formula & space group & system & theory & remark & result \\
\hline
H-covered 3C-SiC(001)-2×1 & - & reaction H(g) + H* → H2(g) (abstraction by a radical) at a surface Si atom, 1.52 nm² cell & HSE06-D3(BJ)//r2SCAN+rVV10 & not checked against measurements & reaction energy (from the separated reactants to the separated products) -0.75 eV; reaction energy (from the separated reactants to the adsorbed products, before desorption) -0.81 eV; desorption energy of the gaseous product 0.06 eV \\
initially clean Mo(110) with 10.7 H atoms added per nm² & - & recoil ejection of Mo from the surface, kick along the outward normal to the Mo atom, which has 10 Mo-Mo and 3 Mo-H bonds to the surface and lies 1.06 Å below the highest atom, 0.84 nm² cell at 0 K & r2SCAN+rVV10 on r2SCAN geometries & the same calculation in r2SCAN missed its lab check on differences between elements' cohesive energies & frozen-atom removal energy (to take neutral Mo far away with every atom frozen) 8.37 eV \\
amorphous InGaZnO4 with 6.9 OH per nm² & - & F atom (bonded to C; one of 6 alike) of intact adsorbed hexafluoroacetylacetone (enol), coverage 0.86 per nm² & r2SCAN ΔSCF on r2SCAN+rVV10 geometries & not checked against measurements; one small patch, and a learned potential made the glass; the surface is metastable, as it has a lower form; at best metastable, as a reacted form is lower; a bond of the surface opens & core-level F 1s binding-energy shift (relative to F bonded to C in gaseous Hhfac, a mean over 6 such atoms) -1.35 eV; initial-state part of the F 1s shift (relative to F bonded to C in gaseous Hhfac, a mean over 6 such atoms) -0.54 eV; final-state (screening) part of the F 1s shift (relative to F bonded to C in gaseous Hhfac, a mean over 6 such atoms) -0.81 eV \\
a-In–Ga–Zn–O with cation ratio In:Ga:Zn = 1:4:1 & - & Ga atom (bonded to 5 O; 3.47 Å from the defect) at interstitial H (charge -1; as a hydroxyl; nearest metals Zn at 2.3 Å, Ga at 2.3 Å, In at 2.5 Å, Ga at 2.8 Å and Ga at 3.0 Å) & LAK on r2SCAN geometries & such values missed their lab check; a learned potential made the glass; metals trap two of the electrons, and in HSE06 such forms are almost never as stable as charge +1 & quadrupole coupling C_Q of ⁷¹Ga 9.4 MHz \\
wurtzite AlN with In on 8.33% of the cation sites and Y on 8.33% of the cation sites & - & stress-free, one quasi-random Al40In4Y4N48 cell, uniform polarization reversal through the layered hexagonal structure & r2SCAN+rVV10 & - & mean travel of the anions relative to the cations 1.186 Å; effective charge of an anion over its travel -2.98 e \\
ordered Hf$_{0.5}$Zr$_{0.5}$O$_2$ & Pc & Y-La pair (Y$_\text{Zr}$–La$_\text{Hf}$), polar orthorhombic phase, Hf and Zr in alternate (001) planes, charge -1, spin 1/2, about C1 symmetry, nucleus: O with 2 Hf at 2.13 to 2.20 Å, 1 Zr at 2.27 Å and 1 O at 2.28 Å, with the most spin & PBEsol on HSE06 geometries & this charge is never the stable one; the defect's images may have set the spin's place & isotropic ¹⁷O hyperfine coupling a -32.6 MHz; axial ¹⁷O hyperfine coupling b (A∥ = a + 2b) -68.9 MHz; quadrupole coupling eQVzz/h of ¹⁷O -6.08 MHz; net spin on the atom (in its Voronoi cell) 0.446 electrons \\
a-Ga-Zn-O (cation ratio Ga:Zn = 1:5) & - & O atom (bonded to 1 Ga and 2 Zn at 1.85 to 1.98 Å), defect-free, quenched sample 6 & LAK on r2SCAN geometries & such values missed their lab check; a learned potential made the glass & quadrupole coupling C_Q of ¹⁷O 4.02 MHz \\
splitting of RhCl(PF3)2* into RhCl(PF3)* and PF3* on the (111) face of rhodium with preadsorbed aluminum at 11.4 × 10¹⁴ cm⁻² & - & periodic surface cell of 1.57 square nanometres & r2SCAN+rVV10//rev-vdW-DF2 & the same calculation in rev-vdW-DF2 missed its lab check on clean surfaces' barriers; the surface itself rearranges; counts from the reactant's rearranged layer; the top may be too high, as its layer is in a higher form than the reactant's; the search may have missed a lower arrangement of the layer; the slab's lower magnetic state isn't used & energy of the transition state relative to the gas-phase reactant -3.66 eV \\
second intermediate in the aqueous cleavage of the Si-N bond of Si(NHSiH3)(NH2)2-NH2 (a cluster model of silicon nitride) by two HF & - & 3 further explicit waters, etchant at 1 mol/L, its parts already together, associative path; at this point: adduct & B3LYP-D4/C-PCM & - & Si-N distance (bond to the leaving group) 1.761 Å; Si-F distance (new bond) 1.725 Å; angle between the new bond and the bond to the leaving group 91 degrees \\
the reaction N2H4* → NH2NH* + H* on Ir(211) precovered with 1.6 acac per nm² & - & 1.82 nm² cell, acac: acetylacetonate & harmonic transition-state theory on rev-vdW-DF2 & this method missed its lab check on clean surfaces' barriers; the layer has a lower arrangement that the search missed; the layer rearranges into a lower form than its reference; the search may have missed a lower arrangement of the layer; any barrier to entering the layer is left out & log10 of the reaction probability per collision from the gas (300 °C, if the layer doesn't block it) 0.0 \\
bilayer of H-WSeTe (Te-W-Se from the bottom) on H-WSeTe (Se-W-Te from the bottom) sliding from AbA BcB to AbA CaC stacking & - & sites lettered from the bottom, anions in capitals & rev-vdW-DF2 & not checked against measurements & lattice constant (fixed at the lone layer's) 3.414 Å; change in the electrostatic potential step (vacuum above minus below) 63.3 mV; switchable 2D polarization (half the magnitude of the change in the vertical dipole per area) 0.280 pC/m; 2D elastic constant C11 of one layer 108.9 N/m; 2D elastic constant C12 of one layer 17.8 N/m \\
HfO$_2$:(Gd,F) in the polar Pca2₁ phase, 12.5% cation-site Gd and 6.25% anion-site F & - & stress-free, one quasi-random Hf28Gd4O60F4 cell, uniform polarization reversal through the tetragonal structure & r2SCAN+rVV10 & 4f levels left out & volume per cation site (at the transition state) 34.15 Å³; calculated band gap (at the transition state) 5.08 eV \\
single S atom, free-standing graphene, 21.8° tilt grain boundary of 5- and 7-rings & - & where it lands & r2SCAN+rVV10 & - & harmonic wavenumber of the guest with the sheet held still (highest mode) 357 cm-1; harmonic wavenumber of the guest with the sheet held still (2nd highest mode) 197 cm-1; harmonic wavenumber of the guest with the sheet held still (3rd highest mode) 189 cm-1 \\
MgO & - & Mn-on-Mg substitution, charge +2, spin 3/2, about Oh symmetry & DD-PBE0 on HSE06 geometries & - & net spin on all the Mg atoms 0.01 electrons; net spin on all the Mn atoms 3.07 electrons; net spin on all the O atoms -0.08 electrons \\
tetragonal ZrO$_2$ in P42/nmc with La at 3.12% and Sc at 3.12% of the cation sites and O vacancies at 1.56% of the O sites for charge neutrality & - & stress-free, one quasi-random Zr30LaScO63 cell & r2SCAN+rVV10 & - & density 6.024 g/cm³; effective polar phonon frequency 212 cm-1 \\
the reaction Al(CH3CH(CH2)CH3)3* → Al(CH3CH(CH2)CH3)2* + CH3CH(CH2)CH3* on Al/Sc-terminated Al3Sc(111) precovered with 6.9 Cl per nm² & - & 2.03 nm² cell & optB88-vdW//rev-vdW-DF2 & the same calculation in rev-vdW-DF2 missed its lab check on clean surfaces' barriers; the layer rearranges into a higher form than its reference, and a lower one may exist & activation barrier from the adsorbed reactant 0.82 eV \\
MoS$_2$ monolayer with S partially exchanged for Cl (1.4 × 10¹⁴ cm⁻²) & - & recoil ejection of Cl from the surface, kick along the outward normal to the Cl atom, which has 3 Cl-Mo bonds to the surface and is outermost, 1.40 nm² cell at 0 K & r2SCAN & - & mean length of its Cl-Mo bonds to the surface (before the kick) 2.57 Å; Bader charge of the kicked Cl (before the kick) -0.50 e; mean Bader charge of the Mo bonded to it (before the kick) 1.10 e \\
sinoite (Si$_2$N$_2$O) & - & vacancy-C pair (V$_\text{N}$–C$_\text{N}$), in its lowest form at each charge & HSE06 & the pair may not be bound; not checked against measurements & relaxation volume (charge -2, Fermi level at the valence band top) 7.8 Å³; relaxation volume (charge -2, Fermi level at the conduction band bottom) -10.7 Å³; slope of the formation energy with tensile biaxial strain in the (001) plane (charge -2, Fermi level at the valence band top) 69 meV/%; slope of the formation energy with tensile strain under uniaxial stress along [100] (charge -2, Fermi level at the valence band top) -46 meV/% \\
clean ZrN(100) surface & - & ordered monolayer of the thiol C4H10S (R-SH → RS* + ½ H2, R = butyl), 3.82 molecules per nm², 2 per cell & optB88-vdW on rev-vdW-DF2 geometries & not checked against measurements; noisy by about 0.05 eV & work function of the uncoated surface 2.71 eV \\
SiBrI* → SiI* + Br* on Si-terminated HfSi(210) (b < c < a) & - & - & optB88-vdW//rev-vdW-DF2 & not checked against measurements & reaction energy (each species adsorbed separately) -0.24 eV \\
non-crystalline Ta$_{54}$Ti$_{36}$N$_{10}$ & - & melt-quenched & PBEsol & a learned potential made the glass & typical distance from N to the nearest N 3.66 Å; typical distance from N to the nearest Ti 2.04 Å; typical distance from N to the nearest Ta 2.11 Å; typical distance from Ti to the nearest Ti 2.73 Å; typical distance from Ti to the nearest Ta 2.70 Å; typical distance from Ta to the nearest Ta 2.74 Å \\
Ni$_2$Al$_3$ & P-3m1 & Ar hopping between interstitial positions, in the fastest direction, within the (001) plane, under 1 bar of Ar, as if the solution stayed dilute and no compound formed & r2SCAN+rVV10 + harmonic transition-state theory on rescaled r2SCAN geometries and vibrations & not checked against measurements; one saddle of the network is mostly a move of host atoms, with an assumed prefactor; reaching this path from the most stable site may cost more & log10 of the permeability in atoms/(m s) (100 °C) -89.9; log10 of the permeability in atoms/(m s) (400 °C) -43.0; log10 of the permeability in atoms/(m s) (800 °C) -21.2 \\
clean platinum (111) surface & - & ordered monolayer of the carboxylic acid C5H10O2 (R-COOH → RCOO* + ½ H2, R = butyl), 4.28 molecules per nm², 2 per cell & rev-vdW-DF2 & this kind of calculation missed its lab check; such changes were mostly too negative & change in work function on coating -1.93 eV \\
the reaction C2H6* → 2 CH3* on Si-terminated Mo5Si3(110) & - & - & rev-vdW-DF2 & this method missed its lab check & activation barrier from the adsorbed reactant 2.55 eV; energy of the transition state relative to the gas-phase reactant 2.31 eV \\